Calculated properties

| Formula | Space group | Theory | Volume [Å³/atom] |
|---|---|---|---|
| cubic Mn2SiTi | Fm-3m | r2SCAN | 11.9 |